Relaxed structures from a DFT study of Al on Ir's site paired with one Ir vacancy in Al3Ir (P63/mmc)

They can include metastable forms and reference structures, such as a clean host or a free molecule. Learned potentials proposed many of the starting structures, and made any amorphous part.

A periodic cell (Al109Ir34), relaxed in r2SCAN:
143
Lattice="6.4076 -11.0984 0 -12.8153 0 0 0 0 -15.4911" pbc="T T T"
Al -4.29 -9.858 -14.869
Al 4.31 -9.859 -14.886
Al -0.034 -9.846 -14.889
Al -6.386 -6.129 -14.864
Al 2.116 -6.136 -14.858
Al -8.568 -2.466 -14.866
Al -4.295 -2.507 -14.897
Al 0.01 -2.451 -14.864
Al -2.163 -6.139 -14.846
Al -2.148 -11.086 -13.565
Al 2.127 -11.091 -13.57
Ir -6.407 -8.621 -13.565
Ir -2.149 -8.625 -13.565
Al -8.547 -7.384 -13.561
Al -4.278 -7.382 -13.572
Ir -4.283 -4.917 -13.566
Al -2.148 -3.681 -13.568
Ir -10.686 -1.216 -13.559
Ir -6.422 -1.216 -13.554
Ir -2.145 -1.218 -13.552
Al 6.4 -11.088 -13.541
Ir 2.121 -8.622 -13.537
Al -0.017 -7.38 -13.538
Ir -8.55 -4.916 -13.549
Ir -0.014 -4.913 -13.541
Al -6.418 -3.683 -13.55
Al 2.125 -3.685 -13.507
Al -4.281 -2.475 -12.262
Al -0.017 -9.861 -12.249
Al -4.278 -9.845 -12.245
Al 4.264 -9.843 -12.239
Al 2.131 -6.177 -12.204
Al -6.388 -6.139 -12.246
Al -2.18 -6.12 -12.244
Al -8.529 -2.429 -12.215
Al -0.047 -2.443 -12.211
Al 2.111 -8.708 -10.956
Al -6.412 -8.606 -11.011
Al -2.135 -8.592 -11.027
Al -8.52 -4.909 -11.001
Al -0.044 -4.924 -10.994
Al -10.705 -1.212 -10.996
Al -6.333 -1.195 -10.97
Al -2.236 -1.186 -10.969
Al -4.285 -4.886 -10.888
Al -6.407 -11.084 -9.687
Al -2.174 -11.092 -9.69
Ir -4.289 -9.812 -9.714
Ir -0.065 -9.833 -9.707
Ir 4.295 -9.831 -9.688
Al 4.251 -7.381 -9.704
Ir -6.445 -6.167 -9.728
Ir -2.109 -6.155 -9.737
Al 2.122 -3.682 -9.736
Ir -8.555 -2.46 -9.661
Ir -0.017 -2.459 -9.657
Ir -4.292 -2.437 -9.747
Al 0.005 -7.381 -9.628
Al -4.275 -7.325 -9.633
Ir 2.124 -6.144 -9.649
Al -6.398 -3.697 -9.577
Al -2.176 -3.689 -9.577
Al 2.11 -11.07 -9.287
Al -6.387 -8.586 -8.395
Al -2.168 -8.622 -8.429
Al -8.617 -4.918 -8.374
Al 0.04 -4.88 -8.369
Al 2.168 -8.611 -8.319
Al -10.696 -1.269 -8.341
Al -6.476 -1.193 -8.349
Al -2.118 -1.178 -8.346
Al -4.277 -4.878 -7.971
Al -4.296 -9.857 -7.151
Al -0.051 -9.796 -7.174
Al -6.519 -6.13 -7.181
Al -2.042 -6.141 -7.197
Al -4.295 -2.37 -7.224
Al 4.356 -9.816 -7.147
Al 2.116 -6.17 -7.097
Al -8.495 -2.509 -7.095
Al -0.087 -2.454 -7.091
Al 2.13 -11.034 -6.311
Ir 2.162 -8.576 -5.769
Ir -6.273 -8.519 -5.829
Al -2.24 -8.549 -5.833
Al -8.504 -7.413 -5.778
Al -4.293 -6.799 -5.819
Ir -8.562 -4.937 -5.798
Ir -0.086 -4.913 -5.799
Al -6.126 -3.823 -5.79
Al -2.462 -3.778 -5.799
Al 2.095 -3.685 -5.804
Ir -6.42 -1.279 -5.8
Ir -10.711 -1.223 -5.808
Ir -2.119 -1.183 -5.791
Al -8.539 -0.009 -5.803
Al -6.402 -11.032 -5.747
Al -0.004 -7.397 -5.704
Al 0.138 -9.972 -4.527
Al 4.097 -9.941 -4.51
Al -4.26 -9.788 -4.46
Al 2.158 -6.157 -4.485
Al -8.509 -2.504 -4.51
Al -0.089 -2.496 -4.506
Al -4.274 -2.121 -4.525
Al -6.48 -6.138 -4.415
Al -2.123 -6.094 -4.37
Al -4.32 -4.663 -3.77
Al -6.481 -8.657 -3.274
Al -2.01 -8.626 -3.259
Al -10.713 -1.241 -3.279
Al 2.121 -8.597 -3.225
Al -8.587 -4.921 -3.225
Al 0.041 -4.931 -3.225
Al -6.459 -1.249 -3.234
Al -2.098 -1.211 -3.228
Al -4.258 -7.319 -2.185
Al -2.182 -3.736 -2.073
Al -2.163 -11.078 -1.968
Ir -0.004 -9.872 -1.957
Ir 4.25 -9.87 -1.956
Al -6.398 -3.729 -2.005
Al -4.285 -0.004 -1.985
Al -6.412 -11.082 -1.901
Ir -4.291 -9.823 -1.916
Al 0.029 -7.404 -1.896
Al 4.255 -7.408 -1.91
Ir -6.459 -6.194 -1.884
Ir 2.139 -6.154 -1.934
Al 2.123 -3.682 -1.885
Ir -8.542 -2.456 -1.94
Ir -0.032 -2.464 -1.941
Ir -4.292 -2.449 -1.945
Ir -2.064 -6.194 -1.842
Al -4.263 -4.96 -0.776
Al 2.145 -8.652 -0.594
Al -6.353 -8.57 -0.638
Al -2.202 -8.583 -0.629
Al -8.534 -4.935 -0.604
Al -0.052 -4.912 -0.601
Al -2.164 -1.261 -0.616
Al -10.682 -1.209 -0.63
Al -6.415 -1.236 -0.62

A periodic cell (Al109Ir34), relaxed in r2SCAN:
143
Lattice="6.4076 -11.0984 0 -12.8153 0 0 0 0 -15.4911" pbc="T T T"
Al -0.016 -9.855 -14.874
Al 4.276 -9.851 -14.881
Al -4.286 -9.845 -14.868
Al -6.386 -6.131 -14.866
Al -2.175 -6.129 -14.856
Al 2.122 -6.133 -14.879
Al -8.561 -2.452 -14.878
Al -4.289 -2.48 -14.87
Al -0.003 -2.45 -14.879
Al -2.15 -11.081 -13.556
Al 2.124 -11.087 -13.556
Al 6.396 -11.083 -13.554
Ir -6.409 -8.617 -13.556
Ir -2.15 -8.619 -13.554
Ir 2.117 -8.613 -13.555
Al -8.549 -7.38 -13.557
Al -4.28 -7.379 -13.555
Al -0.019 -7.376 -13.552
Ir -8.551 -4.911 -13.556
Ir -4.282 -4.915 -13.555
Ir -0.013 -4.909 -13.554
Al -6.418 -3.68 -13.553
Al -2.148 -3.678 -13.556
Al 2.125 -3.68 -13.555
Ir -10.688 -1.212 -13.555
Ir -6.428 -1.216 -13.555
Ir -2.146 -1.218 -13.555
Al -2.177 -6.126 -12.25
Al -0.019 -9.859 -12.234
Al -4.285 -9.846 -12.243
Al 4.273 -9.848 -12.23
Al -6.388 -6.134 -12.248
Al 2.124 -6.133 -12.23
Al -8.563 -2.45 -12.232
Al -4.287 -2.48 -12.241
Al -0.005 -2.452 -12.23
Al -6.397 -8.592 -11.003
Al -2.159 -8.59 -11.011
Al 2.118 -8.618 -11.005
Al -8.515 -4.918 -11.007
Al -0.056 -4.92 -11.004
Al -10.694 -1.198 -10.991
Al -6.411 -1.243 -10.997
Al -2.162 -1.242 -11
Al -4.28 -4.909 -10.869
Al -6.41 -11.08 -9.693
Al -2.166 -11.084 -9.656
Al 2.116 -11.072 -9.674
Ir 4.261 -9.852 -9.669
Ir -4.289 -9.816 -9.707
Ir -0.027 -9.847 -9.681
Al 4.251 -7.391 -9.698
Ir -6.454 -6.178 -9.732
Ir -2.103 -6.164 -9.748
Ir 2.123 -6.152 -9.667
Al 2.123 -3.679 -9.748
Ir -8.54 -2.456 -9.67
Ir -0.03 -2.458 -9.668
Ir -4.291 -2.418 -9.715
Al 0.001 -7.385 -9.644
Al -4.274 -7.324 -9.565
Al -6.39 -3.712 -9.567
Al -2.185 -3.705 -9.554
Al -6.423 -8.615 -8.378
Al -2.126 -8.627 -8.399
Al 2.141 -8.622 -8.368
Al -8.611 -4.915 -8.383
Al 0.042 -4.892 -8.38
Al -6.436 -1.201 -8.377
Al -2.133 -1.179 -8.38
Al -10.702 -1.265 -8.339
Al -4.285 -4.822 -7.912
Al -4.282 -9.832 -7.152
Al -6.505 -6.138 -7.194
Al -2.06 -6.143 -7.215
Al -4.282 -2.308 -7.166
Al -0.006 -9.856 -7.136
Al 4.267 -9.851 -7.129
Al 2.127 -6.164 -7.119
Al -8.486 -2.501 -7.106
Al -0.096 -2.472 -7.104
Al -6.406 -11.054 -5.808
Al 2.125 -11.048 -5.809
Ir 2.166 -8.605 -5.81
Ir -6.309 -8.543 -5.81
Al -2.242 -8.548 -5.811
Al -8.52 -7.4 -5.815
Al 0.003 -7.396 -5.791
Al -4.303 -6.809 -5.809
Ir -8.553 -4.931 -5.81
Ir -0.077 -4.906 -5.809
Al -6.126 -3.829 -5.807
Al -2.456 -3.798 -5.813
Al 2.103 -3.68 -5.81
Ir -6.386 -1.264 -5.809
Ir -10.707 -1.222 -5.809
Ir -2.149 -1.179 -5.809
Al -8.534 -0.011 -5.815
Al -0.005 -9.863 -4.48
Al -4.276 -9.831 -4.468
Al 4.267 -9.848 -4.491
Al 2.139 -6.162 -4.498
Al -8.489 -2.496 -4.514
Al -0.098 -2.475 -4.514
Al -4.279 -2.307 -4.453
Al -6.512 -6.143 -4.431
Al -2.069 -6.132 -4.397
Al -4.302 -4.819 -3.707
Al 2.141 -8.623 -3.252
Al -10.705 -1.264 -3.28
Al -6.418 -8.617 -3.243
Al -2.115 -8.62 -3.223
Al -8.605 -4.908 -3.236
Al 0.045 -4.896 -3.237
Al -6.433 -1.205 -3.24
Al -2.13 -1.177 -3.239
Al -4.268 -7.324 -2.058
Al -2.185 -3.708 -2.071
Al -2.165 -11.081 -1.968
Ir 4.264 -9.85 -1.95
Al 0.008 -7.386 -1.972
Ir 2.13 -6.152 -1.951
Al -6.39 -3.709 -2.041
Ir -0.031 -2.458 -1.951
Al -6.409 -11.08 -1.923
Al 2.119 -11.072 -1.946
Ir -4.289 -9.816 -1.914
Ir -0.024 -9.849 -1.935
Al 4.257 -7.389 -1.927
Ir -6.446 -6.174 -1.892
Ir -2.095 -6.167 -1.865
Al 2.123 -3.679 -1.871
Ir -8.54 -2.454 -1.948
Ir -4.289 -2.418 -1.905
Al -4.274 -4.91 -0.75
Al -6.395 -8.589 -0.618
Al -2.157 -8.59 -0.608
Al 2.125 -8.619 -0.614
Al -8.518 -4.921 -0.613
Al -0.057 -4.918 -0.613
Al -10.69 -1.198 -0.628
Al -6.411 -1.237 -0.621
Al -2.162 -1.246 -0.619

A periodic cell (Al109Ir34), relaxed in r2SCAN:
143
Lattice="6.4076 -11.0984 0 -12.8153 0 0 0 0 -15.4911" pbc="T T T"
Al -4.27 -9.941 -14.892
Al -0.076 -9.865 -14.893
Al 4.349 -9.866 -14.893
Al 2.137 -6.222 -14.904
Al -6.405 -6.143 -14.89
Al -2.137 -6.142 -14.89
Al -8.509 -2.459 -14.858
Al -4.271 -2.509 -14.853
Al -0.032 -2.458 -14.858
Al 2.137 -11.09 -13.64
Ir -6.397 -8.645 -13.571
Ir -2.144 -8.645 -13.571
Ir 2.137 -8.634 -13.567
Al -8.535 -7.407 -13.56
Al -4.27 -7.403 -13.637
Al -0.006 -7.407 -13.561
Ir -4.271 -4.928 -13.645
Al -6.403 -3.707 -13.567
Al -2.138 -3.706 -13.567
Al 2.137 -3.723 -13.586
Ir -10.678 -1.257 -13.553
Ir -6.4 -1.24 -13.567
Ir -2.142 -1.24 -13.568
Ir -8.533 -4.937 -13.544
Ir -0.009 -4.936 -13.544
Al -8.544 -0.013 -13.525
Al 0.003 -0.013 -13.525
Al 0.04 -9.878 -12.262
Al 4.234 -9.878 -12.262
Al -6.405 -6.178 -12.253
Al -2.136 -6.178 -12.253
Al -4.271 -9.854 -12.25
Al 2.137 -6.17 -12.249
Al -8.55 -2.489 -12.224
Al 0.01 -2.489 -12.224
Al -4.271 -2.425 -12.241
Al -6.45 -8.665 -11.025
Al -2.091 -8.665 -11.025
Al 2.137 -8.634 -10.989
Al -8.562 -4.933 -10.964
Al -4.27 -4.891 -11.037
Al 0.02 -4.933 -10.964
Al -10.678 -1.256 -10.962
Al -6.41 -1.224 -10.992
Al -2.131 -1.224 -10.992
Al -4.271 -7.406 -9.81
Ir -4.271 -9.853 -9.713
Ir -0.06 -9.833 -9.737
Ir 4.333 -9.833 -9.737
Ir -6.386 -6.168 -9.707
Ir -2.155 -6.168 -9.707
Ir 2.137 -6.201 -9.709
Ir -8.502 -2.454 -9.688
Ir -4.271 -2.534 -9.729
Ir -0.039 -2.454 -9.688
Al -8.535 -7.385 -9.634
Al -0.006 -7.385 -9.634
Al -6.41 -3.71 -9.627
Al -2.131 -3.71 -9.627
Al -12.796 -0.007 -9.648
Al -8.561 -0.007 -9.648
Al -4.271 0.001 -9.556
Al -10.678 -3.694 -9.504
Al 2.137 -8.738 -8.378
Al -6.332 -8.602 -8.408
Al -2.208 -8.602 -8.409
Al -6.339 -1.159 -8.392
Al -2.203 -1.158 -8.392
Al -4.27 -5.048 -8.348
Al -8.645 -4.862 -8.324
Al 0.104 -4.862 -8.324
Al -10.678 -1.344 -8.301
Al -4.27 -9.938 -7.129
Al -0.159 -9.758 -7.082
Al 4.434 -9.758 -7.082
Al 2.138 -6.344 -7.079
Al -6.568 -6.161 -7.121
Al -1.973 -6.161 -7.122
Al -4.27 -2.55 -7.069
Al -8.35 -2.396 -7.012
Al -0.192 -2.396 -7.012
Al 2.137 -11.033 -6.73
Al -10.679 -3.688 -6.629
Al -4.27 -7.303 -6.01
Ir 2.136 -8.654 -5.871
Ir -6.339 -8.573 -5.879
Ir -2.201 -8.574 -5.879
Ir -6.356 -1.141 -5.913
Ir -2.184 -1.139 -5.913
Ir -8.519 -4.971 -5.819
Ir -0.025 -4.969 -5.819
Ir -10.678 -1.192 -5.798
Al -2.106 -11.074 -5.619
Al 6.381 -11.073 -5.619
Al 0.011 -7.442 -5.583
Al 4.263 -7.444 -5.582
Al -4.271 -4.791 -5.648
Al -6.505 -3.542 -5.189
Al -2.038 -3.54 -5.188
Al -4.27 -9.671 -4.517
Al 2.136 -5.454 -4.496
Al -4.27 -1.536 -4.489
Al 0.643 -10.218 -4.438
Al 3.629 -10.218 -4.437
Al -6.24 -6.179 -4.423
Al -2.301 -6.178 -4.423
Al -9.259 -2.895 -4.407
Al 0.718 -2.894 -4.407
Al 2.136 -8.28 -3.367
Al -6.809 -1.369 -3.417
Al -1.73 -1.366 -3.417
Al -6.628 -8.736 -3.345
Al -1.913 -8.735 -3.345
Al -8.456 -5.183 -3.239
Al -0.086 -5.18 -3.238
Al -10.678 -0.997 -3.246
Al -6.374 -3.827 -2.386
Al -2.168 -3.824 -2.384
Al 2.136 -11.047 -2.337
Al -4.271 -7.349 -2.296
Al 2.137 -3.734 -2.249
Ir -4.27 -9.828 -1.952
Al -4.272 -2.49 -1.96
Ir -0.023 -9.916 -1.917
Ir 4.297 -9.919 -1.917
Ir -6.48 -6.271 -1.898
Ir -2.062 -6.269 -1.898
Ir 2.137 -6.213 -1.935
Ir -8.543 -2.459 -1.89
Ir 0.002 -2.459 -1.89
Al -6.375 -11.087 -1.846
Al -2.164 -11.087 -1.847
Al 0.031 -7.479 -1.79
Al 4.243 -7.481 -1.79
Al -4.271 -5.037 -0.887
Al 2.137 -8.812 -0.665
Al -6.283 -8.585 -0.668
Al -2.258 -8.584 -0.668
Al -2.147 -1.25 -0.69
Al -6.395 -1.25 -0.689
Al -8.55 -4.869 -0.646
Al 0.01 -4.868 -0.645
Al -10.678 -1.397 -0.633

A periodic cell (Al109Ir34), relaxed in r2SCAN:
143
Lattice="6.4076 -11.0984 0 -12.8153 0 0 0 0 -15.4911" pbc="T T T"
Al -4.29 -9.872 -14.873
Al -0.005 -9.878 -14.858
Al 4.242 -9.848 -14.924
Al 2.143 -6.156 -14.858
Al -6.398 -6.148 -14.869
Al -8.549 -2.463 -14.876
Al -4.282 -2.484 -14.872
Al -0.002 -2.446 -14.875
Al -2.13 -6.171 -14.738
Al -2.153 -11.093 -13.561
Al 6.383 -11.084 -13.568
Ir -6.408 -8.62 -13.572
Ir 2.123 -8.625 -13.575
Al -4.278 -7.401 -13.566
Al 4.267 -7.39 -13.557
Ir -8.552 -4.918 -13.564
Ir -4.267 -4.935 -13.56
Al -6.411 -3.698 -13.552
Al -2.137 -3.693 -13.569
Al 2.123 -3.686 -13.561
Ir -10.701 -1.22 -13.556
Ir -6.423 -1.233 -13.565
Ir -2.146 -1.239 -13.574
Al -4.281 0 -13.557
Ir -2.139 -8.627 -13.509
Al -0.002 -7.398 -13.507
Ir -0.006 -4.932 -13.511
Al 4.256 -9.855 -12.257
Al -6.391 -6.146 -12.259
Al -4.279 -2.49 -12.261
Al -4.288 -9.864 -12.233
Al -0.041 -9.889 -12.217
Al -2.203 -6.126 -12.151
Al 2.137 -6.117 -12.217
Al -8.565 -2.454 -12.239
Al -0.009 -2.452 -12.234
Al -6.422 -8.6 -11.017
Al -2.177 -8.609 -10.975
Al 2.085 -8.601 -11.023
Al -8.501 -4.899 -10.999
Al -0.04 -4.906 -10.976
Al -6.414 -1.286 -11.001
Al -10.698 -1.222 -10.988
Al -2.17 -1.236 -11.018
Al -4.328 -4.899 -10.822
Ir -6.51 -6.189 -9.761
Ir -4.302 -2.363 -9.764
Al -2.156 -11.095 -9.709
Al 6.397 -11.091 -9.708
Al 2.106 -11.044 -9.728
Ir 4.255 -9.854 -9.694
Ir -4.289 -9.829 -9.681
Ir -0.035 -9.823 -9.663
Al 4.211 -7.398 -9.727
Ir 2.084 -6.154 -9.663
Al 2.124 -3.682 -9.708
Ir -8.539 -2.468 -9.684
Ir -0.039 -2.468 -9.682
Al -0.045 -7.371 -9.645
Al -4.327 -7.333 -9.57
Ir -2.167 -6.147 -9.628
Al -2.22 -3.682 -9.569
Al -6.372 -3.719 -9.503
Al -6.455 -8.637 -8.391
Al -2.178 -8.647 -8.375
Al 2.116 -8.619 -8.382
Al -8.625 -4.972 -8.368
Al -0.007 -4.887 -8.376
Al -2.153 -1.186 -8.393
Al -6.414 -1.14 -8.37
Al -10.684 -1.228 -8.333
Al -4.116 -5.019 -7.741
Al 4.249 -9.85 -7.154
Al -6.442 -6.173 -7.211
Al -4.281 -2.428 -7.214
Al -4.287 -9.793 -7.119
Al -0.033 -9.73 -7.095
Al 2.005 -6.202 -7.095
Al -8.456 -2.515 -7.128
Al -0.069 -2.486 -7.12
Al -1.908 -6.296 -7.048
Al 2.114 -11.081 -5.874
Al 4.249 -7.385 -5.871
Al 6.402 -11.092 -5.847
Ir -6.417 -8.603 -5.821
Ir -2.167 -8.649 -5.841
Ir 2.148 -8.636 -5.836
Al -4.264 -7.109 -5.782
Ir -8.504 -4.921 -5.813
Ir 0.001 -4.895 -5.843
Al -6.131 -3.856 -5.766
Al -2.382 -3.846 -5.786
Al -10.666 -3.683 -5.822
Ir -6.396 -1.271 -5.813
Ir -10.696 -1.222 -5.809
Ir -2.163 -1.233 -5.823
Al -8.549 -0.017 -5.821
Al 0.002 -7.399 -5.331
Al 0.01 -9.931 -4.475
Al 4.273 -9.864 -4.548
Al -4.295 -9.813 -4.527
Al -6.517 -6.234 -4.466
Al 2.2 -6.141 -4.475
Al -8.492 -2.495 -4.521
Al -0.054 -2.47 -4.529
Al -4.264 -2.329 -4.471
Al -2.1 -6.18 -4.34
Al -4.36 -4.872 -3.827
Al -6.462 -8.676 -3.257
Al -2.151 -8.72 -3.296
Al 2.211 -8.676 -3.3
Al 0.075 -4.872 -3.298
Al -10.683 -1.23 -3.288
Al -2.121 -1.163 -3.258
Al -8.554 -4.913 -3.239
Al -6.429 -1.235 -3.241
Al 0.059 -7.431 -2.477
Al -4.289 -7.348 -2.233
Al -2.185 -3.712 -2.234
Ir 4.267 -9.863 -1.987
Al -6.377 -3.719 -2.033
Al 2.125 -11.084 -1.917
Al 6.407 -11.096 -1.895
Ir -0.027 -9.888 -1.918
Ir -4.277 -9.849 -1.944
Al 4.25 -7.397 -1.915
Ir -6.452 -6.174 -1.898
Ir 2.141 -6.128 -1.917
Al -10.671 -3.67 -1.916
Ir -8.521 -2.478 -1.947
Ir -0.015 -2.467 -1.946
Ir -4.286 -2.43 -1.903
Al -8.563 -0.02 -1.919
Al -2.084 -6.197 -1.762
Al 2.023 -8.568 -0.659
Al -4.28 -4.93 -0.742
Al -6.37 -8.589 -0.635
Al -2.135 -8.642 -0.595
Al -8.526 -4.92 -0.617
Al 0.008 -4.928 -0.597
Al -6.41 -1.255 -0.619
Al -2.154 -1.288 -0.637
Al -10.682 -1.229 -0.626

A periodic cell (Al145Ir46), relaxed in r2SCAN:
191
Lattice="12.8153 -7.3989 0 0 14.7978 0 0 0 15.4911" pbc="T T T"
Al 8.61 -2.466 0.64
Al 4.268 -2.358 0.622
Al 12.8 -2.439 0.626
Al 2.3 1.179 0.646
Al 10.554 1.298 0.593
Al 6.398 8.493 0.604
Al 2.18 8.635 0.601
Al 10.619 8.643 0.616
Al 0.001 12.35 0.62
Al 6.328 1.053 0.742
Al 4.056 4.942 0.743
Al 8.648 5.029 0.709
Al 6.385 3.691 1.131
Al 12.723 0.112 1.821
Ir 4.226 2.469 1.824
Al 0.062 2.56 1.828
Al 6.392 10.989 1.792
Ir 6.433 -1.401 1.853
Ir 10.638 -1.184 1.884
Ir 12.765 2.548 1.937
Ir 1.971 6.271 1.861
Ir 10.813 6.277 1.878
Ir 4.246 9.788 1.937
Ir 8.551 9.814 1.923
Al 2.144 11.09 1.924
Ir 2.187 13.525 1.886
Al 0.139 0.048 2.015
Ir 8.552 2.467 1.955
Al 10.628 3.804 2.039
Ir 6.4 6.179 1.962
Al 8.458 0.007 2.084
Al 4.214 7.3 2.082
Al 8.567 7.334 2.094
Al 10.641 -3.654 2.332
Al 4.411 -0.007 2.37
Al 2.252 3.857 2.497
Al 10.696 1.279 3.209
Al 2.069 8.626 3.237
Al 6.376 8.665 3.22
Al -0.001 12.378 3.25
Al 8.367 -2.502 3.275
Al 12.795 -2.229 3.311
Al 10.709 8.568 3.302
Al 4.339 12.275 3.256
Al 2.483 1.288 3.396
Al 6.176 2.038 3.437
Al 4.906 4.395 3.424
Al 7.798 4.495 3.363
Al 6.361 -0.924 4.331
Al 2.183 -1.251 4.438
Al 10.531 -1.172 4.42
Al 0.143 2.402 4.4
Al 10.46 6.029 4.393
Al 2.415 6.13 4.372
Al 8.592 2.26 4.536
Al 12.809 2.515 4.486
Al 8.52 9.798 4.473
Al 4.233 9.863 4.491
Al 6.329 6.332 4.551
Al 2.47 3.556 5.225
Al 4.245 0.177 5.348
Al 10.756 -3.774 5.355
Al 6.352 3.675 5.552
Al 0.036 7.353 5.621
Al 6.449 -3.591 5.705
Al 12.746 7.312 5.684
Ir 8.676 -2.526 5.806
Ir 10.707 1.181 5.787
Al 10.64 3.654 5.823
Ir 8.537 4.937 5.847
Ir 12.777 4.872 5.798
Ir 10.653 8.581 5.844
Ir 2.112 8.669 5.802
Ir 6.412 8.726 5.79
Al 2.124 11.121 5.848
Ir 4.256 12.337 5.813
Al 8.561 -0.074 5.938
Ir 1.998 1.194 5.864
Ir 6.505 1.186 5.874
Al 0.164 4.828 5.886
Ir 4.295 5.09 5.881
Al 8.511 7.4 5.859
Al 4.28 7.508 5.899
Al 4.298 2.447 6.888
Al 6.265 -1.167 7.039
Al 12.789 -5.02 7.09
Al 8.614 -4.865 7.094
Al 10.739 -1.291 7.104
Al 2.189 -1.148 7.074
Al 12.802 2.409 7.109
Al 8.435 2.52 7.138
Al 10.694 6.145 7.078
Al 2.196 6.172 7.112
Al 4.338 9.948 7.118
Al 6.398 6.068 7.155
Al 8.498 -2.41 8.321
Al 10.627 1.229 8.336
Al 2.182 1.286 8.348
Al 6.453 8.62 8.335
Al 2.17 8.657 8.343
Al 0.033 12.318 8.327
Al 4.246 -2.437 8.356
Al 6.363 1.238 8.366
Al 0.043 4.923 8.425
Al 4.26 4.862 8.367
Al 8.573 4.955 8.382
Al 10.65 8.594 8.361
Al 10.669 -3.703 9.629
Al 0.019 0.006 9.624
Al 12.807 0.019 9.636
Al 4.275 7.386 9.647
Al 6.408 11.086 9.639
Ir 2.146 -1.236 9.665
Ir 6.397 -1.246 9.655
Ir 10.684 -1.242 9.676
Al 4.274 0.003 9.667
Al 8.534 0 9.681
Ir 0 2.476 9.673
Ir 4.272 2.47 9.661
Ir 8.549 2.475 9.708
Al 2.144 3.699 9.702
Al 6.413 3.698 9.667
Al 10.688 3.706 9.677
Ir 2.118 6.165 9.695
Ir 6.421 6.161 9.717
Ir 10.694 6.175 9.668
Al 8.549 7.394 9.725
Ir 0.001 9.869 9.671
Ir 4.271 9.86 9.672
Ir 8.549 9.859 9.676
Al 2.138 11.098 9.69
Al 10.7 -6.171 10.985
Al 4.297 -2.482 10.981
Al 8.534 -2.491 10.972
Al 12.801 -2.435 11.02
Al 2.148 1.215 10.981
Al 6.417 1.248 10.994
Al 10.665 1.249 10.987
Al 8.527 4.912 11.013
Al 4.3 4.95 11.002
Al 12.81 4.952 10.976
Al 2.125 8.622 10.981
Al 6.394 8.621 10.99
Al 6.41 -1.207 12.214
Al 10.644 -1.232 12.226
Al 0.006 2.482 12.198
Al 4.295 2.481 12.243
Al 12.809 2.485 12.23
Al 10.645 6.148 12.226
Al 2.168 6.161 12.232
Al 8.558 9.842 12.233
Al 4.255 9.851 12.235
Al 2.164 13.544 12.217
Al 8.519 2.483 12.291
Al 6.423 6.147 12.298
Ir 10.696 -6.158 13.529
Al 6.409 -3.688 13.483
Ir 8.556 -2.471 13.534
Ir 12.807 -2.474 13.545
Ir 2.118 1.216 13.523
Ir 6.404 1.172 13.533
Ir 10.7 1.217 13.533
Ir 4.209 4.963 13.542
Al 0.004 7.396 13.503
Ir 2.133 8.631 13.531
Ir 6.404 8.663 13.541
Ir 0.004 12.32 13.531
Ir 4.264 12.326 13.53
Al 0 14.773 13.481
Al 10.677 -3.7 13.587
Al 4.264 -0.003 13.583
Al 8.552 0.011 13.572
Al 2.133 3.685 13.589
Al 10.674 3.682 13.587
Ir 8.599 4.969 13.552
Al 4.284 7.412 13.588
Al 8.531 7.411 13.615
Al 2.136 11.088 13.554
Al 6.4 3.7 13.762
Al 6.444 -1.286 14.833
Al 0.028 2.388 14.795
Al 2.098 6.195 14.837
Al 10.714 6.184 14.844
Al 2.12 13.559 14.848
Al 10.686 -1.196 14.854
Al 4.339 2.506 14.865
Al 8.393 2.525 14.935
Al 12.804 2.457 14.882
Al 6.361 6.012 14.941
Al 4.311 9.907 14.884
Al 8.488 9.88 14.878
